Pb1 S3 Sn1 (R3m, no. 160) by PET-OMat-S (machine-learned potential) → wavenumber of the lowest-lying optical phonon at the Brillouin zone centre (negative if imaginary) 15.28 cm^-1
ScTlSe2 (R-3m), -3.6% uniaxial strain along [0001], other dimensions held by r²SCAN → wavenumber of the lowest-lying optical phonon at the Brillouin zone centre (negative if imaginary) 54.44 cm^-1
Cd1 O2 Zn1 (P3m1, no. 156), +2.4% biaxial strain in the (0001) plane by GGA-PBEsol → wavenumber of the lowest-lying optical phonon at the Brillouin zone centre (negative if imaginary) 68.26 cm^-1
Bi2OSI2 (P-4m2) by PBE+D3(BJ) → wavenumber of the lowest-lying optical phonon at the Brillouin zone centre (negative if imaginary) -85.45 cm^-1
W2 Zr1 (Fd3̄m, no. 227), -1.2% biaxial strain in the (001) plane by GGA-PBE → wavenumber of the lowest-lying optical phonon at the Brillouin zone centre (negative if imaginary) 133.4 cm^-1
D022 TaAl₃ by PW91 (remark: doubtful: differences from other cells or methods may come from unequal k-meshes, smearings or other settings) → wavenumber of the lowest-lying optical phonon at the Brillouin zone centre (negative if imaginary) 154.8 cm^-1
cubic Li₃Bi, +2.4% biaxial strain in the (001) plane by GGA-PBE → wavenumber of the lowest-lying optical phonon at the Brillouin zone centre (negative if imaginary) 144.0 cm^-1
Nb1 O4 Sc1 (Cmmm, no. 65) by SevenNet-l3i5 (machine-learned potential) → wavenumber of the lowest-lying optical phonon at the Brillouin zone centre (negative if imaginary) -140.9 cm^-1
N4 Nb2 Ta1 Ti1 (R3m, no. 160) by PET-MAD-S 1.6 (machine-learned potential) → wavenumber of the lowest-lying optical phonon at the Brillouin zone centre (negative if imaginary) 98.27 cm^-1
2H-SiC (P6₃mc, no. 186), -1.5% uniaxial strain along [0001], other dimensions held by r²SCAN → wavenumber of the lowest-lying optical phonon at the Brillouin zone centre (negative if imaginary) 271.0 cm^-1
NiAs-type ScTe, +3% biaxial strain in the (0001) plane by PET-OMat-S (machine-learned potential) → wavenumber of the lowest-lying optical phonon at the Brillouin zone centre (negative if imaginary) 112.2 cm^-1
Mo1 S2, two-dimensional crystal, +1.2% biaxial strain in its plane by REBO (force field) → wavenumber of the lowest-lying optical phonon at the Brillouin zone centre (negative if imaginary) 281.8 cm^-1